{"compound": "TlScOF2", "space_group": "P4/mmm", "method": "r2SCAN", "remark": "without LO-TO splitting", "highest optical phonon frequency at Γ [cm⁻¹]": 395}
{"compound": "tetragonal LaCoC", "space_group": "P42/mmc, no. 131", "method": "r2SCAN+rVV10", "largest plasma energy ħω_p along any direction [eV]": 2.20, "range of the plasma energy ħω_p over all directions (highest minus lowest) [eV]": 1.02}
{"compound": "rhombohedral BaGaH4F", "space_group": "R3, no. 146", "method": "HSE06", "calculated electronic band gap [eV]": 5.8}
{"compound": "Ta3O7F", "space_group": "Pmma", "method": "r2SCAN+rVV10", "wavenumber of the softest optical phonon [cm⁻¹]": 37, "highest zone-centre phonon wavenumber with the longitudinal-optical (LO) correction [cm⁻¹]": 1003}
{"compound": "trigonal CsTl3Te2", "space_group": "P3m1, no. 156", "method": "r2SCAN+rVV10", "magnetization M [μB per atom]": 0.0}
{"compound": "monoclinic NaSi2P5", "space_group": "C2/m, no. 12", "method": "r2SCAN+rVV10", "cell volume per atom [Å^3/atom]": 22}
{"compound": "orthorhombic cesium zinc phosphate", "space_group": "Pna21, no. 33", "method": "HSE06", "E_f [eV/atom]": -2.2}
{"compound": "KZrS2", "space_group": "R-3m", "method": "r2SCAN+rVV10", "density [g cm⁻³]": 3.64, "decomposition energy ΔE_d (compound minus competing phases) [meV atom⁻¹]": -1, "atomisation energy per atom [eV/atom]": 5.05, "D(E_F) [per eV per atom]": 0.39}